Computed values

When tetragonal Ti2ZrCN2 (I4mm) is calculated with vdW-DF-cx, the computed band gap Eg is 0.0 eV.
When a nanosheet of monoclinic ordered BiSbSe0.5Te2.5 (Pm) (layer number N = 1) is calculated with hybrid DFT (HSE06), the computed band gap Eg is 1.1 eV.
When the (110) surface of zinc-blende CdTe (F-43m) (14.0 Å film) is calculated with PBE0@PBE, the computed band gap Eg is 2.5 eV. As measured, bulk CdTe (F-43m) has a band gap of 1.45 eV (298 K).
We ran hybrid DFT (HSE06) on a (11-20)-oriented surface of trigonal Cd2PCl (P3m1) (8.6 Å thick film) and found that its computed band gap Eg is 1.7 eV.